cubic yttrium oxide (space group Ia3̄), N_O–Hᵢ, charge -1, spin 1/2, about C1 symmetry, nucleus: Y with 5 O at 2.24 to 2.39 Å, 1 N at 2.43 Å and 1 H at 2.53 Å, with the most spin
functional: PBEsol on HSE06 geometries
remark: this charge is never the stable one
net spin on the atom (in its Voronoi cell): 0.142 electrons

hexagonal lanthanum oxide (space group P3̄m1), F_O–Hf_La, charge -1, spin 1/2, on the O site with 6 La at a mean 2.73 Å, about C1 symmetry, nucleus: La with 6 O at 2.35 to 2.91 Å and 1 F at 2.76 Å, with the most spin
functional: DD-PBE0 on HSE06 geometries
remark: the cell is far too small for this state
net spin on the atom (in its Voronoi cell): 0.123 electrons

sinoite (disilicon dinitride oxide), Al_Si–P_Si, charge +1, spin 1/2, about C1 symmetry, nucleus: Si with 1 O at 1.62 Å and 3 N at 1.70 to 1.76 Å, 1.76 Å from the atom with the most spin
functional: PBEsol on HSE06 geometries
net spin on the atom (in its Voronoi cell): 0.001 electrons

gallium arsenide, Ir_Ga, charge 0, spin 1, about Cs symmetry, nucleus: Ga with 4 As at 2.45 to 2.46 Å, 4.01 Å from the atom with the most spin, mean of 2 alike
functional: r2SCAN on HSE06 geometries
remark: the ground state is unsure
net spin on the atom (in its Voronoi cell): 0.028 electrons

diamond cubic Si (space group Fd-3m), Au on Si's site next to Ge on Si's site, charge +1, spin 1, about Cs symmetry, nucleus: Au with 3 Si at 2.43 Å and 1 Ge at 2.57 Å, part of the defect and with the most spin
functional: HSE
remark: the ground state is unsure
net spin on the atom (in its Voronoi cell): 0.345 electrons
net s spin on the atom (in its PAW sphere): -0.007 electrons
net p spin on the atom (in its PAW sphere): 0.172 electrons
net d spin on the atom (in its PAW sphere): 0.061 electrons

zinc blende SiGe (space group F4̄3m), Au_Si, an ordered alloy, charge 0, spin 1/2, about Cs symmetry, nucleus: Si with 4 Ge at 2.40 to 2.42 Å, 4.5 Å from the atom with the most spin, mean of 2 alike
functional: r2SCAN on HSE06 geometries
remark: not the lowest state that a search found; the ground state is unsure; sensitive to the k-mesh
net spin on the atom (in its Voronoi cell): 0.011 electrons

4H-silicon carbide, Mg_Si–Sc_Si, 4H polytype, charge -1, spin 1, on the hexagonal site of Si and the quasi-cubic site of Si, about C1 symmetry, nucleus: Sc with 4 C at 2.10 to 2.18 Å, part of the defect, 2.1 Å from the atom with the most spin
functional: DD-PBE0 on HSE06 geometries
remark: the ground state is unsure
net spin on the atom (in its Voronoi cell): 0.082 electrons

rutile tin dioxide (space group P4₂/mnm), Rh_Sn, charge +1, spin 1, about D2h symmetry, nucleus: Rh with 6 O at 1.94 to 1.96 Å, part of the defect and with the most spin
functional: PBEsol on HSE06 geometries
net spin on the atom (in its Voronoi cell): 0.975 electrons

zirconium silicate (space group I4₁/amd), Vac_O–Vac_Si, charge -1, spin 1/2, about C1 symmetry, nucleus: Zr with 8 O at 1.92 to 2.38 Å, 4.51 Å from the atom with the most spin
functional: HSE
remark: this charge is never the stable one
net spin on the atom (in its Voronoi cell): 0.002 electrons
net s spin on the atom (in its PAW sphere): 0.001 electrons
net d spin on the atom (in its PAW sphere): 0.001 electrons

zinc-blende InP (space group F-43m), Fe on In's site, charge -1, spin 2, about D2d symmetry, nucleus: Fe with 4 P at 2.43 Å, part of the defect and with the most spin
functional: HSE
net spin on the atom (in its Voronoi cell): 3.669 electrons
net s spin on the atom (in its PAW sphere): 0.028 electrons
net p spin on the atom (in its PAW sphere): 0.053 electrons
net d spin on the atom (in its PAW sphere): 3.414 electrons

antiferrodistortive strontium titanate, Au_Ti, charge -2, spin 1/2, about C1 symmetry, nucleus: Ti with 6 O at 1.81 to 2.03 Å, 3.92 Å from the atom with the most spin
functional: PBEsol on HSE06 geometries
remark: this charge is never the stable one; some of the distortion may be the host's own
net spin on the atom (in its Voronoi cell): 0.029 electrons

α-alumina, F_O–Y_Al, charge 0, spin 1/2, about C1 symmetry, nucleus: Y with 6 O at 2.08 to 2.97 Å and 1 F at 2.12 Å, part of the defect and with the most spin
functional: HSE
remark: this charge is never the stable one
net spin on the atom (in its Voronoi cell): 0.312 electrons
net s spin on the atom (in its PAW sphere): 0.017 electrons
net p spin on the atom (in its PAW sphere): 0.050 electrons
net d spin on the atom (in its PAW sphere): 0.335 electrons
net f spin on the atom (in its PAW sphere): 0.013 electrons

gallium phosphide, Cr_Ga, charge 0, spin 3/2, about C3v symmetry, nucleus: P with 4 Ga at 2.35 to 2.36 Å, 5.9 Å from the atom with the most spin, mean of 3 alike
functional: DD-PBE0 on HSE06 geometries
net spin on the atom (in its Voronoi cell): 0.004 electrons

HfO2 (space group Pca21), C on O's site next to La on Hf's site, charge 0, spin 1/2, on the O site with 4 Hf at a mean 2.18 Å, about C1 symmetry, nucleus: La with 7 O at 2.28 to 2.77 Å and 1 C at 2.58 Å, part of the defect, 2.58 Å from the atom with the most spin
functional: PBEsol on HSE06 geometries
remark: the electron may be partly the host's own
net spin on the atom (in its Voronoi cell): 0.021 electrons

rutile titanium dioxide, Os_Ti, charge +2, spin 1, about C2h symmetry, nucleus: Os with 6 O at 1.87 to 1.95 Å, part of the defect and with the most spin
functional: r2SCAN on HSE06 geometries
net spin on the atom (in its Voronoi cell): 1.244 electrons

gallium nitride, Al_Ga–Zn_Ga, charge 0, spin 1/2, about C1 symmetry, nucleus: Ga with 4 N at 1.95 Å, 5.04 Å from the atom with the most spin
functional: PBEsol on HSE06 geometries
net spin on the atom (in its Voronoi cell): 0.003 electrons

germanium, C_Ge–Vac_Ge, at the measured lattice, charge -1, spin 1/2, about Cs symmetry, nucleus: Ge with 4 Ge at 2.45 Å, 6.42 Å from the atom with the most spin, mean of 2 alike
functional: DD-PBE0 on HSE06 geometries
remark: sensitive to the k-mesh
net spin on the atom (in its Voronoi cell): 0.010 electrons

hafnon (hafnium silicate), F_O–Vac_O, charge 0, spin 1/2, about Cs symmetry, nucleus: Hf with 1 F at 2.06 Å and 7 O at 2.07 to 2.29 Å, 4.36 Å from the atom with the most spin
functional: PBEsol on HSE06 geometries
remark: this charge is never the stable one
net spin on the atom (in its Voronoi cell): 0.007 electrons

low quartz (silica), Al_Si–Liᵢ, charge -1, spin 1/2, about C1 symmetry, nucleus: Si with 4 O at 1.63 to 1.70 Å and 1 Li at 2.62 Å, 2.65 Å from the atom with the most spin
functional: HSE
remark: this charge is never the stable one
net spin on the atom (in its Voronoi cell): 0.188 electrons
net s spin on the atom (in its PAW sphere): 0.011 electrons
net p spin on the atom (in its PAW sphere): 0.028 electrons
net d spin on the atom (in its PAW sphere): 0.020 electrons

β-Si3N4 (space group P63/m), Pd on Si's site, charge +1, spin 1/2, about Cs symmetry, nucleus: Pd with 4 N at 1.83 to 1.98 Å, part of the defect and with the most spin
functional: r2SCAN on HSE06 geometries
net spin on the atom (in its Voronoi cell): 0.345 electrons

aluminum nitride, Hf_Al–Ti_Al, charge 0, spin 1, about C1 symmetry, nucleus: Hf with 4 N at 2.02 to 2.09 Å, part of the defect, 2.91 Å from the atom with the most spin
functional: PBEsol on HSE06 geometries
net spin on the atom (in its Voronoi cell): 0.288 electrons

monoclinic zirconia, Mn_Zr, charge +1, spin 2, about C1 symmetry, nucleus: Mn with 6 O at 1.83 to 2.05 Å, part of the defect and with the most spin
functional: HSE
net spin on the atom (in its Voronoi cell): 2.993 electrons
net s spin on the atom (in its PAW sphere): 0.016 electrons
net p spin on the atom (in its PAW sphere): 0.024 electrons
net d spin on the atom (in its PAW sphere): 2.945 electrons

HZO (space group Pc), Ta_Hf, polar orthorhombic phase, Hf and Zr in alternate (001) planes, charge -1, spin 1, about C1 symmetry, nucleus: Zr with 7 O at 2.05 to 2.33 Å, 3.36 Å from the atom with the most spin
functional: DD-PBE0 on HSE06 geometries
net spin on the atom (in its Voronoi cell): 0.043 electrons

rutile germanium dioxide (space group P4₂/mnm), Si_Ge–Vac_Ge, charge -3, spin 1/2, about C1 symmetry, nucleus: Si with 6 O at 1.76 to 1.81 Å, part of the defect, 1.8 Å from the atom with the most spin
functional: DD-PBE0 on HSE06 geometries
net spin on the atom (in its Voronoi cell): -0.010 electrons